First-principles data

1. non-crystalline InGaZnO4 formed by cooling at 3 kelvin per picosecond, Zn atom (bonded to 4 O; 3.52 Å from the defect) at interstitial H (charge -1; as H on metal; nearest metals Zn at 1.6 Å, Zn at 1.8 Å, Ga at 3.0 Å, Zn at 3.4 Å and Zn at 3.4 Å): LAK on r²SCAN geometries (remark: such values missed their lab check; a learned potential made the glass; usually not the lowest form at this charge; includes a lasting rearrangement of the glass) ⁶⁷Zn quadrupolar coupling constant C_Q -23.9 MHz